crystal, space group, case, method, remark, result
clean NiO(100), -, "reaction Ni* + B(CH3)3(g) → [1 B in Ni's place, with 1 CH3 adsorbed]* + Ni(CH3)2(g) at a top Ni atom (originally bonded to 5 O), 1.38 nm² cell", ωB97M-V//r2SCAN+rVV10, not checked against measurements; another spin state is close in energy, energy of reaction for the conversion 2.87 eV
gallium nitride GaN, -, "Mg–Li complex (Mg_Ga–Li_Ga), charge -1, spin 1, about Cs symmetry, nucleus: Ga with 4 N at 1.95 Å, 5.99 Å from the atom with the most spin", hybrid DFT (HSE06), the isotropic part lacks core polarization, A_iso(⁶⁹Ga) -5.67 MHz; dipolar hyperfine coupling T(⁶⁹Ga) (A∥ = A_iso + 2T) 0.26 MHz
a-In–Ga–Zn–O with cation ratio In:Ga:Zn = 3:1:1, -, "In atom (bonded to 6 O; to 5 O without the defect; 2.75 Å from the defect) at interstitial H (charge -1; as a hydroxyl; nearest metals Ga at 2.6 Å, Ga at 2.7 Å, In at 2.7 Å, In at 2.8 Å and In at 3.2 Å)", HSE06 on r2SCAN geometries, "such values missed their lab check, which had only other elements; a learned potential made the glass; metals trap two of the electrons, and in HSE06 such forms are almost never as stable as charge +1", ¹¹⁵In NQCC (C_Q) -154 MHz
Rh, "Fm-3m, cubic", "suspended (100)-oriented film, 1.14 nm in thickness,, 6 atomic layers, with 6.9 Cl atoms/nm² adsorbed in an ordered layer on the top face, 300 K, current along [011], by projection on atomic spheres", DFT (r2SCAN), "magnetic here, unlike the bulk, perhaps spuriously; functionals differ widely on its moments", "ballistic conductance projected onto layer 6 from the top, normalized to the total 17.6 %"